Calculated properties

We ran PBEsol+DMFT at 600 K with a fixed double counting on Co$_{3}$Sn$_{7}$ [Im$\bar{3}$m] and found that its DMFT magnetic-ion character of the band-edge states (lesser of the two edge values, 0 if there is no gap or a broad band defines it) is 0.00 %.

We ran r2SCAN+rVV10 on Mg$_{2}$ZnO$_{3}$ [Imm2] and found that its net spin moment is 0.00 μ_B/atom.

When Hf$_{2}$Mn$_{3}$Ir [R$\bar{3}$m] is calculated with r2SCAN, the energy gain of noncollinear order over the lowest collinear state is 0.0 meV per magnetic atom, the energy gain of noncollinear order at fixed geometry is 0.0 meV per magnetic atom, the noncoplanar energy gain ΔE vs. the lowest collinear or coplanar spin arrangement is 0.0 meV per magnetic atom, the stabilization energy of the most stable spin configuration found, collinear or not, relative to the trial's own configuration is 23.0 meV per magnetic atom, the net magnetic moment per magnetic atom with unconstrained spin directions is 0.94 Bohr magnetons and the μ₀M (noncollinearity allowed) is 0.34 T.

When a B-site ordered inverse spinel NiFe$_{2}$O$_{4}$(211) slab [P4$_{1}$22] is calculated with r2SCAN+U (remark: may be polar), the surface energy is 1.60 J m-2.

When Mn$_{2}$RhPb [I$\bar{4}$m2] is calculated with PBEsol, the net spin moment is 0.00 μ_B/atom.

When CaLu$_{2}$O$_{4}$ [Pnma] is calculated with r2SCAN, the enthalpy of formation is -3.65 eV atom⁻¹.

We ran HSE06 on Cu$_{3}$NbO$_{4}$ [I$\bar{4}$2m] and found that its calculated E$_{g}$ (direct) is 1.44 eV and its calculated fundamental gap including spin–orbit effects is 1.35 eV.

We ran HSE06 on TiVO$_{3}$ [R$\bar{3}$] and found that its calculated energy band gap is 1.81 eV.

When a Rb$_{2}$Ti$_{4}$O$_{9}$(100) slab [C2/m] is calculated with r2SCAN+U, the ionization potential (IP) is 3.93 eV.

We ran diffusion Monte Carlo on cohesion (with LDA's fixed nodes) on NaAlPH [P6$_{3}$mc] and found that its E$_{coh}$ (DMC) is 3.18 eV atom⁻¹.

We ran r2SCAN on a NiAs-type MnSb(11$\bar{2}$4) slab and found that its surface energy is 0.72 J m-2.

When a Fe$_{7}$Co$_{4}$Ga(001) slab [P$\bar{1}$] is calculated with r2SCAN, the surface energy is 2.29 J m-2.